Crystal, Symmetry, Theory, Remark, Formation energy from the elements [eV per atom]
PdCoGe2Si2, R3m, r2SCAN+rVV10, -, -0.17
LiZrRhPb, F-43m, DFT (PBEsol), -, -0.56
AgPbAsS3, P21/c, SevenNet-l3i5 (machine-learned potential), -, -0.27
PdRhHf4, Cmmm, BEEF-vdW, doubtful: it includes the strain energy of another functional's geometry, -0.55
Er4Co4BC3, Fmmm, DFT (PBEsol), -, -0.19
Ta2Nb2CN3, P-3m1, hybrid DFT (HSE06), -, -0.92
MnP-type PdGe, Pnma, hybrid DFT (HSE06), doubtful: it includes the strain energy of another functional's geometry, -0.57
Rh2MgCa2, P4/mbm, TM, doubtful: it includes the strain energy of another functional's geometry, -0.24
Nb3C2, P4/mbm, hybrid DFT (HSE06), -, -0.30
BiMgSr2P, Cmc2_1, DFT (LDA), doubtful: it includes the strain energy of another functional's geometry, -1.00
WHf3C4, C2/m, DFT (r2SCAN), -, -0.85
Ga3InN3As, Cm, r2SCAN+D4, -, -0.18
Sn2MoO6, P4_2/mnm, hybrid DFT (HSE06), doubtful: it includes the strain energy of another functional's geometry, -1.72
NiZrSi2, Cmcm, hybrid DFT (HSE06), doubtful: it includes the strain energy of another functional's geometry, -0.82
GaIn3Pd18Ta2, I4/mmm, hybrid DFT (HSE06), doubtful: it includes the strain energy of another functional's geometry, -0.65
Ga3RuY3Ge2, P-62m, DFT (PBEsol), -, -0.80
W2Rh3Zn, P4/mmm, hybrid DFT (HSE06), doubtful: it includes the strain energy of another functional's geometry, -0.35
ZnCd4STe4, Imm2, vdW-DF3-opt1, doubtful: it includes the strain energy of another functional's geometry, -0.41
GaIn2AgSc4, R-3m, PET-OMAD-S (machine-learned potential), -, -0.47
In2TeSe, P6_3mc, rev-vdW-DF2, -, -0.37
WMo2Se3Te3, Cm, r2SCAN+D3(BJ), -, -0.45
AlMo2W, P4_2/mmc, vdW-DF2, -, -0.17
RbAuS2, P4/mbm, r2SCAN+SOC, -, -0.74
Zr2HfC3, I4/mmm, hybrid DFT (HSE06), doubtful: it includes the strain energy of another functional's geometry, -1.02